Simulation summary

[rev-vdW-DF2] Rh substituting for one Ir atom at a depth of 2.2 Å in Ir(111): height of Rh relative to the top atomic plane of the clean surface = -2.19 Å, Rh offset from the lattice site = 0.01 Å, distance between Rh and the closest Ir atom = 2.70 Å, q_Bader(Rh) = 0.15 e, maximal displacement magnitude among host atoms = 0.01 Å